rev-vdW-DF2 run on AlH2(N(CH3)2) adsorbed at the Al/Ru-terminated (110) face of RuAl finished: minimum bond length from adsorbed-species aluminum to surface ruthenium = 2.46 angstrom, minimum Al-Al bond length between adsorbate and surface = 2.91 angstrom, minimum bond length from adsorbed-species hydrogen to surface ruthenium = 1.67 angstrom, intramolecular Al–N bond length of the adsorbed species = 1.79 angstrom, intramolecular C–N bond length of the adsorbed species = 1.45 angstrom, intramolecular Al–H bond length of the adsorbed species = 1.98 angstrom